Simulation summary

r2SCAN+rVV10 predicts that the band of the Si-O stretch of O bonded to Hf and Si (mixed with the Hf-O stretch of O bonded to Hf and Si; one mode per cell) at the reacting site before the step O-Hf(OMe)3* → O-HfH(OMe)2* + H2C=O (earlier: Hf(OMe)4 monomer binds at O-H and loses OMe as MeOH) on α-cristobalite SiO<sub>2</sub>(101) surface with 4.9 single silanol groups per nm² (1.6 nm² per periodic cell) (remark: not checked against measurements) has an out-of-plane IR intensity per cell of 450 km/mol.